{"compound": "rhombohedral Au1 In4 Ni2", "space_group": "R-3m", "method": "r2SCAN", "volume per atom [Å³/atom]": 19.7}
{"compound": "orthorhombic Hf6 Sc1 Zr1", "space_group": "Amm2", "method": "r2SCAN", "ε2^inter(3 eV)": 19, "ε2^inter(5 eV)": 6.4}